Simulation summary

GFN1-xTB (tight binding) gives 8H-SiC [P6₃mc] (-0.75% uniaxial strain along [11-20]) an energy relative to the unstrained cell of 0.701 meV/atom and a uniaxial stress, positive in tension of -2.661 GPa. MACE-MPA-0+D3(BJ) (machine-learned potential) gives beta-quartz SiO₂ (+3% biaxial strain in the (0001) plane) an energy relative to the unstrained cell of 10.96 meV/atom and a mean in-plane stress, positive in tension of 4.195 GPa. RPBE gives cubic perovskite BaZrO₃ (-1% uniaxial strain along [111]) an energy relative to the unstrained cell of 1.131 meV/atom and a uniaxial stress, positive in tension of -2.111 GPa. SevenNet-0 (machine-learned potential) gives Zr₃NbC₄ [R3̄m] (+2.4% uniaxial strain along [1-100]) an energy relative to the unstrained cell of 7.362 meV/atom and a uniaxial stress, positive in tension of 7.830 GPa. CHGNet 0.3.0 (machine-learned potential) predicts that TiNb3O8 [Immm] (-3% biaxial strain in the (001) plane) has an energy relative to the unstrained cell of 27.61 meV/atom and a mean in-plane stress, positive in tension of -14.28 GPa. GGA-PBEsol predicts that CeYCo₆B₄ [P6/mmm] (-3% biaxial strain in the (0001) plane) (remark: doubtful) has an energy relative to the unstrained cell of 22.64 meV/atom. BLYP predicts that Pb3Ti2SnO9 [Cm] (-3% uniaxial strain along [001]) has an energy relative to the unstrained cell of 3.791 meV/atom and a uniaxial stress, positive in tension of -2.642 GPa. LDA predicts that Hg₂GeSe₄ [I4̄] (+1.5% biaxial strain in the (100) plane, other dimensions held) has an energy relative to the unstrained cell of 2.899 meV/atom and a mean in-plane stress, positive in tension of 1.177 GPa. PBE+D3(BJ) gives InGaSSe [P3m1] (+2.4% biaxial strain in the (0001) plane) an energy relative to the unstrained cell of 8.209 meV/atom and a mean in-plane stress, positive in tension of 2.082 GPa. GFN1-xTB (tight binding) gives In2GaAlN4 [Pm] (+3.6% shear strain between [001] and [010]) an energy relative to the unstrained cell of 2.265 meV/atom and a shear stress of 1.371 GPa. RPBE predicts that wurtzite MgTe (+4.5% biaxial strain in the (10-10) plane, other dimensions held) has an energy relative to the unstrained cell of 28.61 meV/atom and a mean in-plane stress, positive in tension of 2.725 GPa. rigid-ion Morse (force field) predicts that MgZn₆O₇ [R3m] (+1% biaxial strain in the (0001) plane) has an energy relative to the unstrained cell of 1.814 meV/atom and a mean in-plane stress, positive in tension of 2.452 GPa.